Crystal; Symmetry; Case; Theory; Remark; Surface formation energy [J m⁻²]
monoclinic Rb2TcCl2I4; C2/m, no. 12; (110)-oriented surface, 12.2 Å film; r2SCAN+SOC; doubtful: it includes the strain energy of another functional's geometry; 0.07